Calculated properties

tetragonal Al7NP6 in I-4m2 by DFT-r2SCAN -> mean atomic volume 18.7 Å³/atom
monoclinic As3CuPb2 in Cc, biaxially strained by +3% in the (010) plane by DFT-PBEsol -> mean atomic volume 27.9 Å³/atom
rhombohedral Cd7S5Te2 in R3m by PET-MAD-S 1.6 (machine-learned potential) -> formation energy per atom -0.72 eV atom⁻¹
hexagonal CuSe7SnY3 in P63, in the unit cell of La3CuSnSe7 by DFT-r2SCAN -> computed direct gap Eg,dir 1.619 eV
rhombohedral ordered AlP0.5As0.5 in R-3m, biaxially strained by +0.8% in the (0001) plane by rVV10 -> electronic density of states near the Fermi level (within about 0.2 eV) 0.347 states/eV per atom
MgY2SiO6 in I4/m, on the lattice of MgLa2SiO6 by DSH -> computed electronic band gap 6.43 eV
RbAuC2 in P4/mmm by DFT-HSE06 -> mean atomic volume 27.0 Å³/atom
tetragonal AgAuC2Ir2Y4 in I4/mmm by DFT-PBEsol (remark: doubtful: the cell and its end members may not have kept one structure) -> excess enthalpy over a mechanical mixture of P4/mmm Y2IrAuC and P4/mmm Y2IrAgC -0.900 meV per atom